Simulation summary

At the PBEsol ΔSCF on r2SCAN+rVV10 geometries level, a surface O atom (bonded to Si, and to Si of the adsorbate; 0.1 Å above the adsorbate-free surface's top heavy atom) beside the adsorbed product of the step O-SiMe2(NMe2)* → O-SiHMe2* + MeN=CH2 (earlier: SiMe2(NMe2)2 binds at O-H and loses NMe2 as HNMe2) on low-cristobalite SiO2 (101) facet terminated by single silanols at 4.9/nm² (coverage 0.61 per nm²) (remark: its lab check passed, but had no case like this; the product may have lower forms) shows a core-level O 1s binding energy (from the vacuum level of the adsorbate-free surface, calibrated to one measured line) of 537.60 eV and a core-level O 1s binding-energy shift (relative to the substrate's own line) of -0.34 eV.
At the G₀W₀@r2SCAN + r2SCAN+rVV10 relaxation energies level, a substitutional hydrogen impurity at the selenium site in orthorhombic germanium selenide (remark: not converged with the cell's size; not checked against measurements) shows a transition level above valence band (+1/-1) of 0.85 eV.
According to r²SCAN, LuCuSn in P63mc (r2SCAN structure) has a ballistic conductance per area (across the (0001) plane) of 0.0859 ×10¹⁵ S/m², a ballistic conductance per area (across the (10-10) plane) of 0.146 ×10¹⁵ S/m², a ballistic conductance per area (across the (11-20) plane) of 0.150 ×10¹⁵ S/m² and a ballistic conductance per area (across the (10-11) plane) of 0.136 ×10¹⁵ S/m².
According to r²SCAN, slip by 1/2[1-10] on (111) in InP in F-43m (in the shuffle set, under 3% compressive strain along the plane's normal, counting the work against that constant stress) has a slip vector length of 4.177 Å.
At the r²SCAN level, hydrogen interstitial defect in amorphous In-Ga-Zn oxide of metal composition In:Ga:Zn = 2:1:1 (charge +1, as a hydroxyl whose O is bonded to Zn at 2.00 Å, In at 2.18 Å, In at 2.25 Å, with the next O 1.64 Å from H) (remark: a learned potential made the glass; this method's wavenumbers just missed their lab check) shows a harmonic O-H stretch wavenumber of 2888 cm-1, a O-H bond length of 1.007 Å and a Bader charge of H of 0.62 e.
According to GGA-PBEsol, polar orthorhombic Hf0.5Zr0.5O2 (space group 29) with cation-site Mg at 6.25% and compensating O vacancies on 3.12% of the O sublattice (stress-free, one quasi-random Hf15Zr15Mg2O62 cell, uniform polarization reversal with the polar and spacer layers swapping roles) (remark: not checked against measurements) has a switching barrier of 49.8 meV per formula unit, an energy of the reversed state relative to the start, with the dopants left in place of 37.7 meV per formula unit and a spontaneous polarization (half the charge switched along c) of 45.7 μC/cm².
According to DFT-LDA, calcium- and germanium-codoped wurtzite AlN, with 4.17% and 4.17% of cation sites occupied, respectively (stress-free, one quasi-random Al44Ca2Ge2N48 cell) has a longitudinal sound speed along c at open circuit of 10.45 km/s.
According to LAK on r2SCAN geometries, an O vacancy (charge +1; the missing O was bonded to 1 In, 2 Ga and 1 Zn; nearest metals Ga at 1.9 Å, Ga at 2.1 Å, In at 2.3 Å, Zn at 2.5 Å and Ga at 2.9 Å) in underdense amorphous InGaZnO4 of density 4.75 g/cm³ (remark: not checked against measurements; a learned potential made the glass; this form is never the stable one in HSE06) has a standard deviation of the whole ESR pattern from In, Ga and H hyperfine splittings of 100.7 mT, a standard deviation of the whole ESR pattern from In, Ga and H hyperfine splittings (without the nucleus that adds most) of 26.4 mT and a participation ratio of the spin (as a share of a cell of about 170 atoms) of 0.039.
At the optB88-vdW//rev-vdW-DF2 level, Al adatom on the Rh(111) surface with an initial AlF areal density of 11.9 nm⁻² (1.01 nm² cell) (remark: the same calculation in rev-vdW-DF2 missed its lab check on clean surfaces; the layer rearranges into a higher form than its reference, and a lower one may exist; the search may have missed a lower arrangement of the layer) shows a formation energy (against Al(s)) of 1.21 eV and a change in adsorption energy from the clean surface (positive if weaker) of 2.39 eV.
According to transition-state theory on r2SCAN+rVV10 (no better than guessing on published processes), the initial uptake of tricarbonyl(1,3-cyclohexadiene)ruthenium with no inhibitor on amorphous Si3N4 with 4.3 NH2 and 4.3 NH per nm² versus amorphous SiO2 with 4.1 OH per nm² (precursor at 10 Pa) (remark: this method missed its lab check on sticking probabilities; first steps on ideal surfaces, not a film's selectivity; one patch of a glass that a learned potential made; the limits are for a further step that takes 1 s or no time; the slab has a lower form; this approach missed its lab check on selectivity; uptake on SiO2 may be too low) has a lower limit of log10 of the uptake rate on Si3N4 over that on SiO2 (150 °C) of -10.9, a lower limit of log10 of the uptake rate on Si3N4 over that on SiO2 (250 °C) of -8.7, a lower limit of log10 of the uptake rate on Si3N4 over that on SiO2 (350 °C) of -7.1, a upper limit of log10 of the uptake rate on Si3N4 over that on SiO2 (150 °C) of -3.1, a upper limit of log10 of the uptake rate on Si3N4 over that on SiO2 (250 °C) of 0.0 and a upper limit of log10 of the uptake rate on Si3N4 over that on SiO2 (350 °C) of 0.0.
According to HSE, a substitutional palladium impurity at the hafnium site in ferroelectric orthorhombic hafnia (remark: less sure for a partly filled d or f shell; the host's gap may be too narrow) has a transition level above valence band (+1/0) of 0.78 eV, a transition level below conduction band (+1/0) of 5.29 eV, a transition level above valence band (0/-1) of 1.96 eV, a transition level below conduction band (0/-1) of 4.12 eV, a transition level above valence band (-1/-2) of 2.83 eV and a transition level below conduction band (-1/-2) of 3.25 eV.
According to r2SCAN+rVV10, one Pt atom on free-standing pristine monolayer 1T-HfSe2 (remark: this method missed its lab check; may not be converged) has a binding energy (at its deepest site, against the free atom, positive if bound) of 4.57 eV, an energy relative to the free atom (at the transition state for passing through) of -3.20 eV, an energy relative to bulk Pt (at its deepest site) of 1.54 eV and an energy relative to bulk Pt (at the transition state for passing through) of 2.91 eV.
At the scalar-relativistic r2SCAN level, the oxygen–gold neutral-atom pair in isolation (lowest electronic state found, relative to the separate atoms) (remark: not checked against measurements) shows an interaction energy (1.1 Å apart) of 34.76 eV, an interaction energy (1.2 Å apart) of 18.97 eV, an interaction energy (1.3 Å apart) of 9.328 eV, an interaction energy (1.4 Å apart) of 3.596 eV, an interaction energy (1.5 Å apart) of 0.321 eV and an interaction energy (1.6 Å apart) of -1.437 eV.
At the binary-encounter-Bethe (BEB) theory on Hartree-Fock orbitals with an ωB97M-V threshold level, gaseous P(O)H2 (name: dihydridooxophosphorus) (remark: not checked against measurements) shows a total electron-impact ionization cross section at 10 eV of 0.0175 Å², a total electron-impact ionization cross section at 12 eV of 0.169 Å², a total electron-impact ionization cross section at 15 eV of 0.619 Å², a total electron-impact ionization cross section at 20 eV of 1.65 Å², a total electron-impact ionization cross section at 30 eV of 3.33 Å² and a total electron-impact ionization cross section at 50 eV of 4.77 Å².
According to G₀W₀@r2SCAN + r2SCAN relaxation energies, a substitutional germanium impurity at the yttrium site in C-type yttria (on the 8a site with 6 O neighbours at a mean 2.28 Å) (remark: the host's gap may be too narrow; not converged with the cell's size; not checked against measurements) has a transition level above valence band (+1/-1) of 3.94 eV.
At the rev-vdW-DF2 level, SiF3N(CH3)2 adsorbate on Ni-terminated δ-Ni2Si(100) (lattice axes b < a < c) shows a zero-point energy change on adsorption of 0.04 eV, a net Bader charge on the adsorbate of 0.02 e, a work function change on adsorption (one adsorbate per 1.05 nm²) of -0.70 eV and a highest harmonic wavenumber of the adsorbate of 3037 cm-1.
At the optB88-vdW//rev-vdW-DF2 level, the H-transfer step from adsorbed CH3C(CH3)CH3 to the Ru(10-11) surface, CH3C(CH3)CH3* → CH3C(CH2)CH3* + H* (remark: the same calculation in rev-vdW-DF2 missed its lab check) shows an activation barrier from the adsorbed reactant of 0.12 eV.
According to transition-state theory on RPBE//r2SCAN+rVV10, the etch step (*Si)2Si(OH)2 + HF(g) → (*Si)SiF(OH)2 + *SiH (HF breaking the Si-Si back bond; once the site has reacted with 1 H2O) on mono-H-terminated Si(100)-(2×1) (one H bonded to each dimer atom) (1.18 nm² cell) (remark: r2SCAN+rVV10 missed its lab check on barriers) has a log10 of the rate of crossing the barrier in s⁻¹ (from the gas at 1 Torr, per free site, 25 °C) of -20.2, a log10 of the rate of crossing the barrier in s⁻¹ (from the gas at 1 Torr, per free site, 250 °C) of -10.5 and a log10 of the rate of crossing the barrier in s⁻¹ (from the gas at 1 Torr, per free site, 600 °C) of -5.2.
At the RPBE + dilute-defect thermodynamics level, a native aluminum interstitial in platinum dialuminide in Fm-3m, #225 (in an open site, not as a dumbbell, lowest such form found) (remark: not checked against measurements) shows an effective (Arrhenius) formation energy at 300 °C (stoichiometric crystal) of 0.57 eV, an effective (Arrhenius) formation energy at 300 °C (0.2 at.% excess Al) of 0.18 eV and an effective (Arrhenius) formation energy at 300 °C (0.2 at.% excess Pt) of 0.86 eV.
According to ωB97X-D3(BJ), gaseous NbCl3⁻ (quartet, anion of: niobium trichloride) has a zero-point energy of 0.076 eV.
According to LC-ωPBE-D3(BJ)/SMD//B3LYP-D4, the aqueous cleavage of the Si-O bond of Si(OH)F2-OH by HF (3 further explicit waters, etchant at 1 mol/L, associative path) (remark: this method missed its lab check; the change with temperature is unreliable) has a log10 of the Eyring rate per bond in s⁻¹ (80 °C, 1 mol/L of etchant) of 6.3.
According to r2SCAN-D4//ωB97X-D3(BJ), the reaction IrF(CO)2(g) → IrF(CO)(g) + CO(g) (remark: not checked against measurements; includes a large, rough spin-orbit shift) has a bond dissociation energy at 0 K of 2.91 eV.
At the CCSD(T)//ωB97X-D3(BJ) level, the process CF3CHF(g) + e⁻ → CF3CH⁺(g, rearranged) + F(g) + 2e⁻ (parent molecule: 1,2,2,2-tetrafluoroethyl radical) (remark: not checked against measurements) shows a thermochemical threshold energy at 0 K of 12.92 eV.
According to RPBE, a substitutional chlorine impurity at the aluminum site in zirconium trialuminide in I4/mmm, #139 (the 4c Al site, D023 structure) (remark: not checked against measurements) has a formation energy relative to that of Cl's most stable site (extreme Al-rich limit, where a native defect costs no energy) of 2.23 eV, a formation energy relative to that of Cl's most stable site (extreme Zr-rich limit, where a native defect costs no energy) of 0.18 eV and a formation energy relative to that of Cl's most stable site (chemical potentials midway between their two extremes) of 0.59 eV.